First-principles data

## zincblende SiGe (No. 216), complex of P at the Si position and a Si vacancy, an ordered alloy, charge 0, spin 1/2, about C1 symmetry, nucleus: Ge with 1 P at 2.44 Å and 2 Si at 2.48 to 2.49 Å, 3.48 Å from the atom with the most spin
PBEsol on HSE06 geometries results
remark: the ground state is unsure; rough, as it's sensitive to the k-mesh; the isotropic part lacks core polarization
isotropic ⁷³Ge hyperfine constant: -32.7 MHz
b(⁷³Ge) (hyperfine tensor with A∥ = a + 2b): -0.63 MHz

## tetragonal GeO2, O vacancy, charge +1, spin 1/2, about C2v symmetry, nucleus: Ge with 6 O at 1.87 to 1.95 Å, 3.41 Å from the atom with the most spin
DD-PBE0 on HSE06 geometries results
remark: this charge is never the stable one; the isotropic part lacks core polarization
isotropic ⁷³Ge hyperfine constant: -33.5 MHz
b(⁷³Ge) (hyperfine tensor with A∥ = a + 2b): -1.35 MHz

## alpha-Al2O3, complex of Ge at the Al position and an Al vacancy, charge -1, spin 1/2, about C1 symmetry, nucleus: Ge with 6 O at 1.84 to 1.95 Å, part of the defect, 5.46 Å from the atom with the most spin
HSE results
remark: the isotropic part lacks core polarization
isotropic ⁷³Ge hyperfine constant: 0.14 MHz
b(⁷³Ge) (hyperfine tensor with A∥ = a + 2b): -0.02 MHz

## diamond-cubic Ge, complex of a Ge vacancy and O in an interstitial position, at the measured lattice, charge -1, spin 1/2, about Cs symmetry, nucleus: Ge with 4 Ge at 2.46 to 2.55 Å, 5.55 Å from the atom with the most spin
r2SCAN on HSE06 geometries results
remark: probably depends on the cell's size; sensitive to the k-mesh; the isotropic part lacks core polarization
isotropic ⁷³Ge hyperfine constant: -36.4 MHz
b(⁷³Ge) (hyperfine tensor with A∥ = a + 2b): -2.50 MHz

## wurtzite GaN (P63mc), Ge on N's site, charge +1, spin 1, about C3v symmetry, nucleus: Ge with 4 Ga at 2.26 to 2.35 Å, part of the defect and with the most spin
r2SCAN on HSE06 geometries results
remark: the isotropic part lacks core polarization
isotropic ⁷³Ge hyperfine constant: 11.9 MHz
b(⁷³Ge) (hyperfine tensor with A∥ = a + 2b): 13.7 MHz